First-principles data

compound; symmetry; case; expt.; functional; remark; result
AsGa2InSb2; P3m1; Pb_Ga (next to 3 As and 1 Sb), 1-in-8 replacement; -; LDA; doubtful: it includes the strain energy of another functional's geometry; substitution energy E_sub 0.81 eV
hcp Hf; P63/mmc; (10-10) surface, 10.9 Å film; Hf (hcp, P63/mmc): work function 3.9 eV (photoemission); PBEsol; -; WF 3.97 eV
C5Hf2NbTa2; Imm2; -; -; PBE; -; density of states within about 0.4 eV of the Fermi energy 0.288 states/eV per atom
ordered Cd0.5Zn0.5Te; P3m1; In_Cd (site 1 of 2), 1-in-8 replacement; -; AM05; doubtful; "net μ_spin per cell 0.462 Bohr magnetons; maximum site-projected spin moment 0.115 Bohr magnetons"
BiLi7O6; R3; Cl_O (5-fold site), 1-in-12 replacement; -; PBE0+D3(BJ)-ATM; -; "calculated maximum gap around the Fermi energy 1.964 eV; calculated energy gap between occupied and unoccupied states 1.721 eV; net μ_spin per cell 1 Bohr magnetons; maximum site-projected spin moment 0.179 Bohr magnetons"
(110) zinc-blende BP surface; -; d_slab = 9.6 Å; -; HSE06; -; valence band maximum below the vacuum level 6.13 eV
ordered Ge0.75Si0.25; P3m1; neutral Ge_i, 36 atoms/cell; -; PBEsol; -; maximum host-atom displacement 2.462 Å
(110) Heusler FeRu2Si surface; -; d_slab = 6.3 Å; -; PBE; -; magnetic moment per atom 0.88 μB per atom